Calculated properties

[LDA (VWN)] body-centered tetragonal NbO2 (I41/a, tetragonal): theoretical smallest direct gap = 0.489 eV
[DFT-r2SCAN] MgAg2ZrSe4 (I-4, tetragonal), (001) biaxial strain, ε∥ = +3.6%, ε⊥ = 0: theoretical smallest direct gap = 2.373 eV
[r2SCAN+D3(BJ)] Xe (P63/mmc, hexagonal): theoretical smallest direct gap = 6.941 eV [expt.: Xe (solid, Fm-3m): band gap 9.33 eV]
[evGW0@r2SCAN] HgCr2O4 (I41/amd, tetragonal), -3% (100) biaxial strain: theoretical smallest direct gap = 2.199 eV
[DFT-r2SCAN] Cd4ZnS5 (R3m, rhombohedral), +0.8% (0001) biaxial strain: theoretical smallest direct gap = 1.611 eV
[DFT-r2SCAN] CH4N2S (P-421m, tetragonal): theoretical smallest direct gap = 4.348 eV
[r2SCANh] CaZrN2 (I-42d): theoretical smallest direct gap = 3.692 eV
[r2SCAN0] PbS (P63mc, hexagonal), +1% (0001) biaxial strain: theoretical smallest direct gap = 1.566 eV [expt.: unstrained PbS (rocksalt, Fm-3m): smallest direct gap 0.41 eV (300 K)]